First-principles data

Formula; Case; Theory; Remark; log10 of the site-normalized net reaction rate in s⁻¹ at 150 °C, with competing channels neglected; log10 of the site-normalized net reaction rate in s⁻¹ at 250 °C, with competing channels neglected; log10 of the site-normalized net reaction rate in s⁻¹ at 350 °C, with competing channels neglected
a-SiO2 slab with 4.1 surface OH per nm²; "reaction O-H* + HfCl4 → O-HfCl3* + HCl at a full inhibitor layer of pivalic acid (bound by tBuCOOH + OH* → C5H9O2* + H2O; 2.8 per nm²), 1.45 nm² surface unit cell, gas-phase pressure of 10 Pa"; transition-state theory on optB88-vdW//r2SCAN+rVV10; "not checked against measurements; one patch of a glass that a learned potential made; the slab has a lower form; with estimated vibrations"; 4.2; 4.1; 3.8